First-principles data

- tetragonal Mn17Ge3As4 [P4mm, #99]: r2SCAN largest atomic moment 3.97 μB, magnetisation 0.15 T, size of the spin polarisation at Fermi level 30 %, lead of parallel spins over the best other order -105 meV per magnetic atom
- monoclinic Li3Mn3O8 [C2/c, #15]: r2SCAN largest atomic moment 2.48 μB, magnetisation 0.70 T, size of the spin polarisation at Fermi level 100 %, lead of parallel spins over the best other order 7 meV per magnetic atom